Computed values

According to DFT (r2SCAN), InEu2C (Cmcm) has a maximum local magnetic moment of 6.55 Bohr magnetons, a magnetisation μ0M of 0.00 T, an absolute value of the spin polarization at EF of 0.0 % and an E(lowest non-FM order) − E(FM) of -6 meV per magnetic atom.